Compound	System	Method	Remark	Result
otherwise H-covered Si(001)-(2×1) with SB steps (rebonded)	reaction C2H4(g) → C2H4* (addition to dangling bonds; one C atom bonds to each site) at the two atoms of the upper terrace's last dimer (bare Si and bare Si), 4.73 nm² surface cell	transition-state theory on r2SCAN+rVV10	this method missed its lab check on barriers	log10 of the number of barrier crossings per second per free site from the gas at 1 Torr, 400 °C 4.8; log10 of the number of barrier crossings per second per free site from the gas at 1 Torr, 600 °C 4.1; log10 of the number of barrier crossings per second per free site from the gas at 1 Torr, 800 °C 3.8; log10 of the number of barrier crossings per second per free site from the gas at 1 Torr, 1000 °C 3.5
α-cristobalite SiO2(101) with 4.9 single silanols per nm²	reaction O-SiHCl2* + H2O → O-SiHCl(OH)* + HCl (co-reactant's ligand exchange; following O-H* + SiHCl3 → O-SiHCl2* + HCl; the grafted Si is bonded to one O of the surface), 1.63 nm² cell	transition-state theory on r2SCAN+rVV10	this method missed its lab check on barriers	log10 of the number of barrier crossings per second per free site from the gas at 1 Torr, 100 °C 3.1; log10 of the number of barrier crossings per second per free site from the gas at 1 Torr, 200 °C 2.8; log10 of the number of barrier crossings per second per free site from the gas at 1 Torr, 300 °C 2.7; log10 of the number of barrier crossings per second per free site from the gas at 1 Torr, 400 °C 2.6; lg(k/s⁻¹), adsorbed state → TS, at 100 °C 6.0; lg(k/s⁻¹), adsorbed state → TS, at 200 °C 7.4